Task: estimate the rev-vdW-DF2 result for the band of the bend of CH bonded to two C and Ir (mixed with the C-C stretch of CH2 bonded to two C; the 5th highest in wavenumber of 8 such; 2 modes per cell) at the reacting site after the step O-H* + Ir(EtCp)(cod) → O-Ir(cod)* + EtCpH (cod = 1,5-cyclooctadiene) on OH-terminated α-cristobalite SiO₂(101) with 4.9 single Si-OH groups per nm² (simulation cell of 1.6 nm²) (remark: such values missed their lab check in r2SCAN+rVV10; the product may have lower forms).
Answer: harmonic wavenumber (intensity-weighted mean) 961 cm-1